First-principles data

Calculations on Sr2Pt4ZnSn3 (P-4m2) with r2SCAN yield a Pt–Sn nearest-neighbor distance of 2.63 Å, a Pt–Zn nearest-neighbor distance of 2.64 Å and a Sr–Pt nearest-neighbor distance of 3.49 Å.
Calculations on Li2Mn3AlO8 (C2/m) with r²SCAN+U shifted to the HSE06 gap yield a computed excess of the optical onset over the energy gap of 0.40 eV, a lowest photon energy with direct absorption coefficient α_dir ≥ 10 μm⁻¹ of 4.34 eV, a direct-transition absorption coefficient α(589 nm) of 0.00 per μm and an ideal solar cell efficiency for a 0.5 μm thick absorber with direct absorption only of 7.1 %.